vdW-DF-cx gives the (010) surface of Sc2Te3 (Immm) (11.5 Å film) an E_vac − E_VBM of 5.08 eV.